Calculated properties

ScZrP2 (P63/mmc), spin-orbit: if heavy by r²SCAN -> line resistivity at 8 nm linewidth and 300 K (square cross-section, r2SCAN with any spin-orbit coupling correction) 63.0 μΩ·cm
beta1-Cu3Al (Fm-3m) by r²SCAN -> line resistivity at 8 nm linewidth and 300 K (square cross-section, r2SCAN with any spin-orbit coupling correction) 11.8 μΩ·cm, Drude relaxation time at 300 K (r2SCAN, with any spin-orbit correction) 12.9 fs, phonon-limited resistivity at 77 K from the Ziman formula (r2SCAN, including any spin-orbit correction) 0.81 μΩ·cm, ħω_p (r2SCAN, incl. any SOC correction) 9.26 eV, r2SCAN phonon-limited temperature coefficient of resistivity α at 300 K with any correction for spin-orbit coupling 0.357 % per K, maximum-to-minimum directional resistivity ratio from r2SCAN with any spin-orbit coupling correction 1.00
BaMo₂O₆ (Fm3̄m, #225), spin-orbit: if heavy by r²SCAN -> line resistivity at 8 nm linewidth and 300 K (square cross-section, r2SCAN with any spin-orbit coupling correction) 19.1 μΩ·cm
AlB2-type B₂Zr, spin-orbit: if heavy by r²SCAN -> line resistivity at 8 nm linewidth and 300 K (square cross-section, r2SCAN with any spin-orbit coupling correction) 29.1 μΩ·cm
B₄CaN₂OSc₄ (P3̄m1, #164), spin-orbit: if heavy by r²SCAN -> line resistivity at 8 nm linewidth and 300 K (square cross-section, r2SCAN with any spin-orbit coupling correction) 43.2 μΩ·cm
NZr (P6₃/mmc, #194), spin-orbit: if heavy by r²SCAN -> line resistivity at 8 nm linewidth and 300 K (square cross-section, r2SCAN with any spin-orbit coupling correction) 35.9 μΩ·cm
Sc₃Se₄ (C2/m, #12), spin-orbit: if heavy by r²SCAN -> line resistivity at 8 nm linewidth and 300 K (square cross-section, r2SCAN with any spin-orbit coupling correction) 55.1 μΩ·cm
B₄MgTi (Pmmm, #47), spin-orbit: if heavy by r²SCAN -> line resistivity at 8 nm linewidth and 300 K (square cross-section, r2SCAN with any spin-orbit coupling correction) 25.2 μΩ·cm